Simulation summary

α-cristobalite SiO2(101) with mixed OSiMe3/OH termination (2.4 and 2.4 nm⁻², respectively), etch step (*O)Si(CH3)3 + HF(g) + H2O(g) → (*O)SiF(CH3)2 + CH4(g) + H2O(g) (HF replacing CH3, with H2O as the proton's relay), lateral cell area of 1.63 nm²; HSE06-D3(BJ)//r2SCAN+rVV10 (remark: r2SCAN+rVV10 missed its lab check on barriers; a higher saddle may lie on the way); activation barrier relative to the adsorbed state 2.59 eV; ETS − E_separated reactants 1.24 eV; backward barrier from the adsorbed product state 3.45 eV
Si(111) terminated with one Cl per outermost Si atom, etch step (*Si)2SiCl2 + Cl(g) → (*Si)SiCl3 + *Si• (Cl• breaking the Si-Si back bond; once the site has reacted with 1 Cl2), lateral cell area of 1.15 nm²; r2SCAN+rVV10 (remark: this method missed its lab check on barriers; an adsorbed atom starts beneath the surface; includes the strain of a crowded layer; semilocal DFT tends to lower or remove radicals' barriers); activation barrier relative to the adsorbed state 0.28 eV